HSE predicts that the point defect Au_Ge in diamond-cubic germanium (Fd-3m, No. 227) (expt. lattice, Q = 0, spin state S = 1/2, point symmetry ≈ Cs) (remark: sensitive to the k-mesh) has a net spin on all the Au atoms of 0.15 electrons and a net spin on all the Ge atoms of 0.85 electrons.